Calculations on Pt on C's site in 3C-SiC (F-43m) (neutral) with PBEsol (partly with r2SCAN force constants) + T-matrix and Boltzmann transport (remark: the same calculation in r2SCAN missed its lab check; from a small supercell, whose images affect the defect strongly) yield a lattice thermal conductivity at 300 K (1e17 defects/cm³) of 479 W/(m K), a lattice thermal conductivity at 300 K (1e18 defects/cm³) of 452 W/(m K), a lattice thermal conductivity at 300 K (1e19 defects/cm³) of 339 W/(m K) and a lattice thermal conductivity at 300 K (1e20 defects/cm³) of 137 W/(m K).
With r2SCAN + T-matrix and Boltzmann transport, we obtain for La incorporated on the Mg sublattice (La_Mg) in rock-salt magnesium oxide (charge state +1, free-carrier scattering neglected) (remark: this method missed its lab check on dopants that give free carriers; the defect's scattering is probably a little low) a lattice thermal conductivity at 300 K (1e17 defects/cm³) of 53.7 W/(m K), a lattice thermal conductivity at 300 K (1e18 defects/cm³) of 53.2 W/(m K), a lattice thermal conductivity at 300 K (1e19 defects/cm³) of 49.6 W/(m K), a lattice thermal conductivity at 300 K (1e20 defects/cm³) of 34.1 W/(m K) and a lattice thermal conductivity at 300 K (1e21 defects/cm³) of 13.2 W/(m K).